DFT results

Compound & Space group & Theory & Result \\
\hline
Zr4VGa3 intermetallic & I4/mcm, tetragonal & r²SCAN & Zr 4d partial density of states at the Fermi level per eV per Zr atom 0.75; V 3d partial density of states at the Fermi level per eV per V atom 0.58; Ga 4s partial density of states at the Fermi level per eV per Ga atom 0.011; Ga 4p partial density of states at the Fermi level per eV per Ga atom 0.18 \\
cesium tetrathiotungstate & Pnma, orthorhombic & r2SCAN + SOC & VB spin splitting 0.00 meV; spin-splitting parameter α of the valence band 0.00 eV Å; CB spin splitting 0.00 meV; spin-splitting parameter α of the conduction band 0.00 eV Å \\